DFT results

Crystal; Space group; Functional; Result
BiPd5As; P4/mmm, #123; r²SCAN; "nearest-neighbour bond length d(Pd–As) 2.50 angstrom; nearest-neighbour bond length d(Pd–Bi) 2.88 angstrom"
CoSbAsO6; P-31c, #163; r2SCAN+U; "As 4s PDOS per atom integrated over occupied states 0.7; VBM-referenced center of mass of the occupied As 4s partial DOS -9.84 eV; As 4p PDOS per atom integrated over occupied states 1.1; VBM-referenced center of mass of the occupied As 4p partial DOS -5.73 eV; O 2p PDOS per atom integrated over occupied states 5.0; VBM-referenced center of mass of the occupied O 2p partial DOS -3.02 eV"
Ni4ZrHf2Sb4; I-42m, #121; r2SCAN shifted to the HSE06 gap; "theoretical energy difference ΔE (absorption onset minus band gap) 0.43 eV; optical absorption edge at 10 μm⁻¹ (direct transitions only) 1.69 eV; direct contribution to the absorption coefficient at 589 nm 44 per μm; maximum theoretical PV efficiency for a 0.5-micrometer-thick absorber (direct absorption only) 18.9 %"
Cu4Zr3P2; P-62m, #189; r²SCAN; "bare intraband plasma frequency ħω_p 2.92 eV; minimum unscreened ħω_p over polarizations 2.29 eV; lowest-energy plasmon 16.97 eV; solar energy absorption of an opaque layer 49 %; VLT (10 nm film) 21 %; bandwidth of hyperbolic dispersion 0.00 eV"
Rb2PdI2Br2; Pmm2; r2SCAN+rVV10; "electron density-of-states effective mass 1.1 m₀; effective DOS Nc (T = 300 K) 3e+19 cm^-3; splitting between the lowest and second-lowest conduction bands 3.99 eV; effective mass of holes 2.2 m₀; density of states effective mass of holes 4.9 m₀; effective density of states in the valence band at 300 K 2.7e+20 cm^-3"
RhV2Hf2; I4/mmm, #139; r²SCAN; "main component Vzz of the EFG tensor at Hf 4.15 ×10²¹ V/m²; asymmetry parameter of the electric field gradient at Hf 0.84; absolute value of eQV_zz/h at the hafnium nucleus 338 MHz; frequency of the uppermost Hf NQR line 66.9 MHz; main component Vzz of the EFG tensor at V 3.24 ×10²¹ V/m²; asymmetry parameter of the electric field gradient at V 0.03"
CoV3P6O24; P1, #1; r2SCAN+U; "11 component of the elastic stiffness tensor in Voigt notation 131 GPa; 12 component of the elastic stiffness tensor in Voigt notation 11.1 GPa; 13 component of the elastic stiffness tensor in Voigt notation 46.4 GPa; 22 component of the elastic stiffness tensor in Voigt notation 130 GPa; 23 component of the elastic stiffness tensor in Voigt notation 45.3 GPa; 33 component of the elastic stiffness tensor in Voigt notation 91.1 GPa"
TlCdSm; P63/mmc, #194; r²SCAN; "11 component of the elastic stiffness tensor in Voigt notation 127 GPa; 12 component of the elastic stiffness tensor in Voigt notation 42.4 GPa; 13 component of the elastic stiffness tensor in Voigt notation 40.5 GPa; 33 component of the elastic stiffness tensor in Voigt notation 74.9 GPa; 44 component of the elastic stiffness tensor in Voigt notation 39.1 GPa"
AlV4MgC2; P-6m2, #187; r²SCAN; ⟨ε2^inter⟩ (800–2500 nm) 35
YCu2Ga3; C2/m; r²SCAN; "PDOS(EF) of yttrium 4d orbitals per eV per atom of Y 0.55; PDOS(EF) of copper 3d orbitals per eV per atom of Cu 0.082; PDOS(EF) of gallium 4s orbitals per eV per atom of Ga 0.030; PDOS(EF) of gallium 4p orbitals per eV per atom of Ga 0.22"
IrCoTi2; P4/mmm, #123; r²SCAN; total magnetic moment per atom 0.00 μB per atom
Be2Er2GeO7; P-421m, #113; r²SCAN; "avg. Bader vol. (Er) 12.6 Å³; avg. Bader vol. (Be) 1.3 Å³; avg. Bader vol. (Ge) 7.0 Å³; avg. Bader vol. (O) 13.3 Å³"
Al2Zn5S8; I-4m2, #119; r²SCAN; "avg. Bader vol. (Zn) 13.1 Å³; avg. Bader vol. (Al) 5.3 Å³; avg. Bader vol. (S) 28.1 Å³"
NbLaAsO; P4/nmm, #129; r²SCAN; "shear modulus of elasticity 48.1 GPa; elastic modulus 124 GPa; Poisson coefficient 0.29; ρ 6.82 g/cm³; inverse volume compressibility 96.0 GPa; Ranganathan–Ostoja-Starzewski anisotropy index 0.49"
InCd2CuSe4; Cm, #8; r2SCAN+rVV10; "44 component of the elastic stiffness tensor in Voigt notation 15.4 GPa; 55 component of the elastic stiffness tensor in Voigt notation 21.6 GPa; 66 component of the elastic stiffness tensor in Voigt notation 14.5 GPa; 15 component of the elastic stiffness tensor in Voigt notation 8.2 GPa; 25 component of the elastic stiffness tensor in Voigt notation -2.1 GPa; 35 component of the elastic stiffness tensor in Voigt notation -0.8 GPa"
Pt6Zn2B; Fm-3m; r²SCAN; B0 224 GPa
Ba2EuCu3O7; Pmmm; r²SCAN; "nearest-neighbour bond length d(Cu–O) 1.85 angstrom; nearest-neighbour bond length d(Eu–O) 2.42 angstrom; nearest-neighbour bond length d(Ba–O) 2.74 angstrom"
Mo4Ta; I4/mmm, #139; r²SCAN; "ε2^inter(0.5 eV) 51; ε2^inter(0.75 eV) 79; ε2^inter(1 eV) 36; ε2^inter(1.25 eV) 34; ε2^inter(1.5 eV) 36; ε2^inter(2 eV) 30"
TlMgLi; P63/mmc, #194; r²SCAN; E_form -0.21 eV/atom
Ga2InPd2; P-3m1, #164; r²SCAN; (ρλ)_max (worst transport axis) 17.2 ×10⁻¹⁶ Ω m²
Al2TeSeCl2; Cm, #8; r2SCAN+rVV10; "Al 3p PDOS per atom integrated over occupied states 1.6; Te 5s PDOS per atom integrated over occupied states 1.7; VBM-referenced center of mass of the occupied Te 5s partial DOS -9.93 eV; Te 5p PDOS per atom integrated over occupied states 4.3; VBM-referenced center of mass of the occupied Te 5p partial DOS -1.60 eV; Se 4p PDOS per atom integrated over occupied states 4.5"
IrRuYbGe2; I-4m2, #119; r²SCAN; E_form -0.73 eV/atom
La7Pt2In2; Imm2; r²SCAN; D(EF) with spin-orbit interaction 0.98 per eV per atom
AgYTe2; P-421m, #113; GW (G0W0 from r2SCAN); theoretical Eg 1.66 eV